Simulation summary

Q: What does r2SCAN+D3(BJ)-ATM give for a (001)-oriented CdHfF₆ surface (#225) (8.4 Å film)?
A: The electron affinity is 4.13 eV.

Q: What does LDA give for a (010)-oriented HgGa₂Se₂ surface (#12) (9.3 Å film)?
A: The electron affinity is 4.47 eV.

Task: estimate the r2SCAN result for a (112̄0)-oriented MgHg₂ZnTe₄ surface (#160) (6.8 Å film).
Answer: electron affinity 3.75 eV

Task: estimate the HSE06 result for a (010)-oriented Ge₂SeTe surface (#8) (10.1 Å film).
Answer: electron affinity 4.04 eV

Q: What does SCAN+rVV10 give for a (010)-oriented Ga₅AlP₄As₂ surface (#8) (17.5 Å film)?
A: The electron affinity is 4.22 eV.

Task: estimate the WC result for a (0001)-oriented In₂Te surface (#164) (5.5 Å film).
Answer: electron affinity 3.47 eV

Task: estimate the HISS result for a (001)-oriented orthorhombic TlO₄Cl surface (11.2 Å film).
Answer: electron affinity 2.11 eV

Task: estimate the WC result for a neutral missing selenium atom (VSe) (site 3 of 3) in a sheet of In₂Ga₂Se₃Te (32-atom cell) (remark: doubtful).
Answer: electron affinity 4.48 eV

Task: estimate the LDA result for a sheet of Ge2Sb2Se5 (P-3m1) (2 layers).
Answer: electron affinity 4.98 eV

Q: What does BLYP give for a (112̄0)-oriented PbSe surface (#194) (4.2 Å film)?
A: The electron affinity is 3.35 eV.
Experimentally, PbSe (Fm-3m) has an electron affinity of 4.2 eV.

Task: estimate the r2SCAN result for the (11-20) surface of Ca4MgTe5 (R-3m) (8.8 Å film).
Answer: electron affinity 2.56 eV

Q: What does rSCAN give for a (112̄0)-oriented Ca₂NBr surface (#166) (7.3 Å film)?
A: The electron affinity is 1.71 eV.

Q: What does HSE06+D3 give for a sheet of BiAs3S6 (P21/m) (1 layer)?
A: The electron affinity is 4.25 eV.

Task: estimate the r2SCAN result for a (101̄0)-oriented TiMn₂O₆ surface (#162) (8.3 Å film) (remark: not the ground state).
Answer: electron affinity 5.52 eV

Task: estimate the HSEsol result for a (112̄0)-oriented La₂ZnCrO₆ surface (#148) (5.5 Å film).
Answer: electron affinity 2.95 eV

Q: What does PBEsol+D3(BJ) give for an isolated sheet of Li₂TeCl₆ (#162) (3 layers)?
A: The electron affinity is 4.25 eV.